Computed values

- silicon, nearest-neighbor Zn_Si–Sn_Si pair, charge -1, spin 1/2, about C3v symmetry, nucleus: Si with 4 Si at 2.35 to 2.36 Å, 5.99 Å from the atom with the most spin, mean of 3 alike: r²SCAN on HSE06 geometries net spin on the atom (in its Voronoi cell) 0.013 electrons